DFT results

r²SCAN run on La-Fe-Al compound LaFeAl₁₁ (P-1), neutral Al vacancy (VAl) (next to 12 Al, 1 Fe and 1 La), 26-atom cell finished: N(E) within ~0.4 eV of EF = 0.435 states/eV per atom
HSE06 run on Ni-Cu compound Ni₄Cu (I4/m), (110) surface plane, 3.9 Å film (remark: doubtful) finished: electron work function = 4.04 eV
r²SCAN run on BaMgAsF (P4/nmm), Ge atom occupying an As lattice site (GeAs), 1 in 8 finished: calculated largest eigenvalue gap in the neighborhood of the Fermi level = 1.442 eV, calculated energy gap between occupied and unoccupied states = 0.000 eV
HISS run on mercury zinc selenide HgZn₃Se₄ (P3m1), (11-20) surface plane, 10.1 Å film (remark: doubtful: it includes the strain energy of another functional's geometry) finished: surface energy σ = 0.26 J/m^2
TASK run on ZrNH (F-43m), (110) surface plane, 8.8 Å film finished: calculated minimum vertical band gap = 2.278 eV
SG4 run on lanthanum bismuth oxide La₆BiO₁₂ (R-3) finished: N(E) within ~0.4 eV of EF = 0.850 states/eV per atom
LDA run on Ga7Te10 (R32), Ni substituting for Ga (site 1 of 3), 1 in 14 (remark: doubtful: it includes the strain energy of another functional's geometry) finished: substitution energy E_sub = 1.45 eV
rVV10 run on H₂P₂ZrO₆ (P-3), 2D form, 1 layer finished: cleavage energy Ecl = 0.31 J/m^2
PBEsol run on W3GeSi5 (Fmm2), Bi substituting for Si (next to 1 Ge, 4 Si and 5 W), 1 in 15 finished: N(E) within ~0.4 eV of EF = 0.189 states/eV per atom
r2SCAN+rVV10 run on Ge₄Te₃Se (Pm-3m) finished: isotropic shear modulus μ (Hill approximation) = 47.54 GPa, E_Hill = 111.2 GPa, Poisson's ratio νH in the Hill approximation = 0.169, longitudinal sound velocity vl (polycrystalline) = 4.390 km/s, transverse acoustic velocity vT in polycrystalline form = 2.770 km/s, θD from the mean sound velocity = 309.5 K
PBEsol run on aluminum bromide AlBr₄ (P-1), neutral interstitial Li atom (Liᵢ), 30-atom cell, from the pure elements (remark: doubtful: it includes the strain energy of another functional's geometry) finished: E_form = -1.67 eV
rMS-RPBEl run on InAuAs2 (C2/m), (010) surface, 7.4 Å film finished: N(E) within ~0.2 eV of EF = 0.424 states/eV per atom
PBEsol+D3(BJ) run on Mg3N2 (R-3c), (11-20) surface, 8.1 Å film (remark: doubtful: it includes the strain energy of another functional's geometry) finished: surface energy σ = 2.11 J/m^2
HSE06 run on Cd₄ZnSTe₄ (Cm), Bi atom occupying a Te lattice site (BiTe) (site 2 of 4), 1 in 12 finished: calculated largest eigenvalue gap in the neighborhood of the Fermi level = 0.918 eV, calculated energy gap between occupied and unoccupied states = 0.000 eV
HSE06 run on Ca4Pt3 (R-3m), (10-11) surface, 8.3 Å film finished: electron work function = 2.41 eV
HSEsol run on PtTeSe4, neutral Se vacancy (next to 2 Pt and 1 Te) in a sheet, 36-atom cell (remark: doubtful) finished: E_vac − E_VBM = 5.51 eV
TM run on HfTaIr6 (Fm-3m) finished: N(E) within ~0.4 eV of EF = 0.519 states/eV per atom, enthalpy of mixing ΔH_mix from the Pm-3m end members TaIr₃ and HfIr₃ = -12.37 meV per atom
PET-MAD-S 1.6 (machine-learned potential) run on TiIrAl5 (P4/mmm), Ag substituting for Ir, 1 in 4 finished: substitution energy E_sub = 3.20 eV
r²SCAN run on cobalt nickel platinum selenide Co₃NiPt₄Se₁₆ (P1) (remark: doubtful: it includes the strain energy of another functional's geometry) finished: formation enthalpy = -0.38 eV atom⁻¹
LAK run on IrSiTe (P2₁/c) (remark: doubtful: it includes the strain energy of another functional's geometry) finished: formation enthalpy = -0.47 eV atom⁻¹
r2SCAN+rVV10 run on strontium calcium gold phosphide SrCaAuP (Cm) finished: enthalpy of mixing ΔH_mix from the R3m end members Sr₂AuP and Ca₂AuP = 12.98 meV per atom
HSE06+D3(BJ) run on GaSF (R3m), 2D form, 1 layer finished: calculated minimum vertical band gap = 4.769 eV
PBEsol run on Ba-Pd-In-Sn compound Ba₂Pd₄InSn₃ (C222) finished: N(E) within ~0.4 eV of EF = 0.592 states/eV per atom
PBEsol+D3(BJ) run on CsKSiH6 (F-43m), (110) surface, 5.7 Å film finished: calculated minimum vertical band gap = 2.496 eV
HSE06 run on Hf-Ta-Ni compound Hf₂TaNi (P4/mmm), (110) surface plane, 13.2 Å film finished: N(E) within ~0.2 eV of EF = 0.639 states/eV per atom
HSE12 run on Ir-Cu-Zn compound Ir₃CuZn₄ (I4/mmm), Li atom occupying a Zn lattice site (LiZn), 6.25% Li finished: N(E) within ~0.4 eV of EF = 0.260 states/eV per atom
HSE06 run on calcium silver copper silicide CaAgCuSi₂, thin film exposing the (100) face, about 8 Å thick, with Zn for the outermost Ag finished: calculated bandgap energy = 0.00 eV
LDA run on Ti-Ta-Al compound TiTaAl (P6₃/mmc), (10-10) surface plane, 3.9 Å film finished: N(E) within ~0.2 eV of EF = 1.299 states/eV per atom
PET-OMat-S (machine-learned potential) run on niobium molybdenum aluminum carbide Nb₃Mo₃Al₂C₄ (P3m1), neutral Nb vacancy (VNb) (site 1 of 3), 48-atom cell, from the pure elements (remark: doubtful: the cells may differ in a second way, such as a distortion that only some of them made, so their differences needn't come from the stated change) finished: E_form = 3.41 eV
r²SCAN run on barium calcium sulfide BaCaS₂ (P6₃/mmc), Na atom occupying a Ca lattice site (NaCa), 1 in 8 finished: unit-cell parameter a = 4.247 Å, c-axis length = 14.16 Å, average bond length at the dopant site (6 nearest neighbors) = 2.978 Å, ΔV_atom/V_atom = 0.375 %
OFR2 run on Zr6AuBi2 (P31m), Hf substituting for Zr (11-fold site), 1 in 18 finished: N(E) within ~0.4 eV of EF = 0.723 states/eV per atom
HSE06 run on Ti-Ta-Ru compound Ti₃TaRu₄ (P4/mmm), (110) surface plane, 10.9 Å film finished: calculated bandgap energy = 0.00 eV